Computed values

HgGaSe₂ (R3̄m) / GGA-PBEsol / volume 21.3 Å³/atom
MgCdZnO₃ (P3̄m1), [0001] axis strained uniaxially by -1% / r²SCAN / volume 10.6 Å³/atom